Simulation summary

AuBi2Sb in R-3m was studied in hybrid DFT (HSE06), where its DOS within ~0.4 eV of E_F equals 0.409 states/eV per atom.
CaMg₂Cu₄ in I4/mcm was studied in hybrid DFT (HSE06), where its DOS within ~0.4 eV of E_F equals 0.338 states/eV per atom.
Within DFT (PBEsol), an Ag_Ru center in RuCuAl₄ in I4/mmm (1 in 4) is found to have a DOS within ~0.4 eV of E_F of 0.403 states/eV per atom.
A neutral V_Zr center in HfZrCu₂Sn₄ in P4mm (32-atom cell) was studied in DFT (PBEsol), where its DOS within ~0.4 eV of E_F equals 0.429 states/eV per atom.
BaYMnS₄ in P2₁/m was studied in DFT (r2SCAN), where its DOS within ~0.4 eV of E_F equals 0.233 states/eV per atom, its spin polarization near the Fermi level equals 99.64 % and its largest local magnetic moment (spin contribution) equals 3.537 μ_B.
Within DFT (PBEsol), a Pd_Ni center in UNi₂P₂ in I4/mmm (1 in 10) is found to have a DOS within ~0.4 eV of E_F of 1.330 states/eV per atom, a spin polarization near the Fermi level of 40.88 %, a M_tot per cell of 8.223 μ_B and a largest local magnetic moment (spin contribution) of 1.378 μ_B.
Within DFT (PBEsol), Pb substituting for Al (next to 3 Co) in CoCuAl3 in R3m (1 in 21) is found to have a DOS within ~0.4 eV of E_F of 0.653 states/eV per atom, a spin polarization near the Fermi level of -28.52 %, a M_tot per cell of 6.624 μ_B and a largest local magnetic moment (spin contribution) of 1.286 μ_B.
A Si_Mn center in G-phase MnAl₁₂ (1 in 4) was studied in r²SCAN-L, where its DOS within ~0.4 eV of E_F equals 0.399 states/eV per atom.
A neutral Sbᵢ center in In₅GaAs₂Sb₄ in Pm (24-atom cell) was studied in DFT-LDA, where its DOS within ~0.4 eV of E_F equals 0.442 states/eV per atom.
Cu substituting for Rh in NbRh3 in Pm-3m (8.33% Cu) was studied in DFT (r2SCAN), where its DOS within ~0.4 eV of E_F equals 0.611 states/eV per atom.
Pt substituting for Ru (site 5 of 8) in Ru4IrNi2 in P3m1 (4.17% Pt) was studied in hybrid DFT (HSE06), where its DOS within ~0.4 eV of E_F equals 0.693 states/eV per atom.
Within DFT (r2SCAN), Rb₂LiCdF₆ in Fm3̄m is found to have a DOS within ~0.4 eV of E_F of 0.564 states/eV per atom.
Within r²SCAN+SOC, In substituting for Al in LaYAgAl in P4mm (1 in 8) is found to have a DOS within ~0.4 eV of E_F of 0.670 states/eV per atom.
Within MS1, a S_P center in Zr₅Pb₃P in P6₃/mcm (1 in 4) is found to have a DOS within ~0.4 eV of E_F of 0.511 states/eV per atom.
Within WC, a Sb_Sn center in La₂Pt₃Sn in P6₃/mmc (1 in 6) is found to have a DOS within ~0.4 eV of E_F of 0.688 states/eV per atom.
Within DFT-LDA, Mo2Si5C7 in R3m is found to have a DOS within ~0.4 eV of E_F of 0.270 states/eV per atom.